DFT results

When surface-bound CH on the (100) facet of iridium (1.19 nm² cell) is calculated with rev-vdW-DF2 (remark: the surface itself rearranges; a forced packing, past saturation), the work function at a coverage of 14.3 per nm² is 3.67 eV and the Δq_Bader per adsorbate (mean, negative for electron gain) at 14.3 nm⁻² is -0.32 e.
When the dissociation of MoO₂Br₂* into MoOBr₂* and O* on the Si-terminated Mo₃Si(110) surface precovered with 8.9 Si atoms/nm² (1.35 nm² cell) is calculated with harmonic transition-state theory on RPBE//rev-vdW-DF2 (remark: may be too fast, as any rise to the separated fragments isn't counted), the log10 of the forward rate constant in s⁻¹ at 200 °C is 10.9, the log10 of the forward rate constant in s⁻¹ at 300 °C is 11.2, the log10 of the forward rate constant in s⁻¹ at 400 °C is 11.5 and the log10 of the fraction of gas-phase collisions with the surface that lead to reaction at 300 °C is -0.2.
When a Zn atom (bonded to 4 O; to 5 O without the defect; 2.83 Å from the defect) at an O vacancy holding two H (charge +2; as one H on metal and a hydroxyl; the missing O was bonded to 2 Ga and 1 Zn; nearest metals Ga at 1.7 Å, Zn at 2.0 Å, Ga at 2.5 Å, Zn at 2.9 Å and Ga at 3.1 Å) in amorphous Ga-Zn mixed oxide with a molar Ga-to-Zn ratio of 2:1 is calculated with LAK on r²SCAN geometries (remark: such values missed their lab check; a learned potential made the glass; includes a lasting rearrangement of the glass), the ⁶⁷Zn C_Q is 24.9 MHz.
We ran r²SCAN+rVV10 on free-standing GeO₂(001) (α-PbO₂-type parent phase, Pbcn, No. 60, thickness of 10 cation layers) (indexed on a 4.3 × 5.3 × 4.8 Å cell, bare) (remark: the same calculation in HSE06 missed its lab check; the k-mesh can miss a band edge) and found that its ionization energy from the bulk VBM averaged over both surfaces is 9.09 eV.
We ran HSE06 on a complex of a germanium atom occupying a silicon lattice site and a hydrogen interstitial (Ge_Si–Hᵢ) in alpha-quartz SiO₂ (P3₂21, no. 154) (net spin 0 μB at charge +1 and 1 μB at charge 0) (remark: it has rearranged away from the named sites; one charge is never the lowest (negative U)) and found that its trap level E_t − E_v (1+/0) is 4.98 eV and its trap depth E_c − E_t (1+/0) is 2.85 eV.
We ran rev-vdW-DF2 on the reaction ZnF* + H* → Zn* + HF* on Pt(111) (remark: this method missed its lab check; the path's real top is probably higher; only an estimate, as no saddle converged; the top lies below the separated reactants or products) and found that its barrier height from the separately adsorbed reactants is 0.61 eV.
When the reaction AlH(CH3)2* → Al(CH3)2* + H* on Al-terminated γ-TiAl(110) precovered with 4.4 N(CH3)2 per nm² (1.37 nm² cell) is calculated with harmonic transition-state theory on RPBE//rev-vdW-DF2 (remark: the layer rearranges into a higher form than its reference, and a lower one may exist; an adsorbed state may be short-lived; the reactant is unbound in this method, so this means little), the log10 of the forward rate constant in s⁻¹ at 200 °C is 13.0, the log10 of the forward rate constant in s⁻¹ at 300 °C is 13.1 and the log10 of the forward rate constant in s⁻¹ at 400 °C is 13.1.
We ran LDA on Pca2₁ Hf₀.₅Zr₀.₅O₂ with Sc on 12.5% and Mo on 6.25% of the cation sites (stress-free, one quasi-random Hf13Zr13Sc4Mo2O64 cell, uniform polarization reversal with oxygen crossing the cation planes, through Pbcm) (remark: not checked against measurements) and found that its energy barrier to polarisation reversal, ΔE_b is 152.6 meV per formula unit, its energy difference between the reversed and initial states at fixed dopant positions is -0.3 meV per formula unit and its spontaneous polarisation along c, taken as half the switched charge is 70.3 μC/cm².
When a Zn atom (bonded to 4 O at 1.90 to 2.20 Å) in amorphous In-Zn mixed oxide with a molar In-to-Zn ratio of 1:2 (defect-free, quenched sample 3) is calculated with r2SCAN (remark: such values missed their lab check; a learned potential made the glass), the ⁶⁷Zn C_Q is -26.1 MHz and the quadrupole asymmetry parameter η is 0.84.
We ran HSE06-D3(BJ)//r²SCAN+rVV10 on the reaction SiH4(g) + NH2* → NH(SiH3)* + H2(g) (exchange with a surface group; the molecule's Si atom gives one of its own H atoms to the leaving group, and takes the surface's) at a surface Ga atom on GaN (101̄0) surface, otherwise clean (a neighbouring N bears H, 1.32 nm² cell) (remark: not checked against measurements; the reference surface relaxed to a lower form; the surface rearranged as it relaxed) and found that its adsorption energy before reaction (negative if bound) is -0.69 eV.
When Ga on In's site next to a vacancy of In in bixbyite In2O3 (Ia-3) (on the In site with 6 O neighbours at a mean 2.19 Å and the In site with 6 O neighbours at a mean 2.19 Å, net spin 1 μB at charge 0 and 0 μB at charge -1) is calculated with r2SCAN (remark: a lower electronic state was found; such energies were too low in their lab check), the vertical optical transition energy for electron ionization at q = -1 is 1.24 eV.
When a complex of a silicon atom occupying a hafnium lattice site and a vacant oxygen site (Si_Hf–Va_O) in baddeleyite-type HfO₂ (on the O site with 3 Hf neighbours at a mean 2.08 Å, net spin 1 μB at charge +1 and 0 μB at charge 0, in a metastable form at charge +1) is calculated with HSE06 + one-dimensional multiphonon theory (remark: one charge is never the lowest (negative U); near or past the s-wave limit, so it only shows fast capture; depends on where the coupling is taken; such values missed their lab check badly, and real capture can be far faster), the direct multiphonon electron capture cross-section at 300 K, charge state +1 is 1.6e-14 cm², the direct multiphonon electron capture cross-section at 150 K, charge state +1 is 1.1e-14 cm², the direct multiphonon electron capture cross-section at 450 K, charge state +1 is 2.4e-14 cm², the direct multiphonon rate coefficient for electron capture at T = 300 K into the defect with initial charge q = +1 is 1.5e-07 cm³/s and the activation energy of the electron capture cross-section near 300 K, charge state +1 is 0.02 eV.
When an interface-adjacent H interstitial at the coherent In₀.₅Ga₀.₅As/InP(001) heterointerface (3.1 Å into the In0.5Ga0.5As from interface 1, bonded to 1 As at charge +1, bonded to 1 Ga at charge -1) is calculated with HSE06 (remark: one site in one model), the total spin magnetisation in charge state 0 is 1 μB, the length of the shortest bond formed by the H atom, with As, charge state 0 is 1.701 angstrom, the partial charge of the hydrogen atom from intrinsic atomic orbitals, charge state 0 is -0.06 e and the highest Hirshfeld atomic spin density, on As, q = 0 is 0.30 μB.
When a complex of a magnesium substitutional and a hydrogen interstitial (Mg_C–Hᵢ) in cubic diamond (C) (net spin 2 μB at charge +1 and 1 μB at charge 0) is calculated with HSE06, the trap level E_t − E_v (1+/0) is 1.18 eV and the trap depth E_c − E_t (1+/0) is 4.12 eV.
We ran rev-vdW-DF2 on N2O adsorbed on Mo(110) precovered with 10.7 O per nm² (1.12 nm² cell) (remark: the layer rearranges into a higher form than its reference, and a lower one may exist; an adsorbed state may be short-lived; it may split as it lands; the layer has a lower arrangement that the search missed) and found that its Bader charge on the adsorbate (net) is -1.44 e, its work function change upon adsorption, ΔΦ is 0.40 eV and its ω_max of the adsorbate (harmonic) is 1053 cm-1.
When diffusion of the Fe_Al-Va_Al complex in θ-Al₂O₃ (path: the lowest for long-range travel along one line, charge -3) is calculated with r2SCAN (remark: a rival form or path lies close; the supercell may bias an open shell's anisotropy; not checked against measurements), the lowest principal value of the elastic dipole difference, saddle point minus orientation-averaged ground state (positive = expansive) is -12.6 eV, the intermediate principal value of the saddle-point elastic dipole tensor relative to the orientation-averaged ground state (positive = expansive) is 0.0 eV and the ΔP_max, largest principal elastic dipole of the transition state after subtracting the orientation-averaged ground-state dipole (positive for dilatation of the crystal) is 2.6 eV.